Simulation summary

Pt₂GeSi (100) (No. 51), 9.8 Å thick by GGA-PBEsol → N(E) within ~0.2 eV of EF 0.199 states/eV per atom
TaWO4 (Cmmm), (010) surface, 10.6 Å film by GGA-PBE (remark: doubtful) → N(E) within ~0.2 eV of EF 0.444 states/eV per atom
La, thin (10-10)-oriented layer, around 10 angstroms thick, outermost lanthanum swapped out for lithium by r²SCAN+rVV10 → N(E) within ~0.2 eV of EF 1.159 states/eV per atom
PdNi (11-20) (No. 187), 8.1 Å thick by RPBE → N(E) within ~0.2 eV of EF 1.585 states/eV per atom, spin polarization near the Fermi level -73.79 %, largest single-site spin moment (m_max) 0.935 Bohr magnetons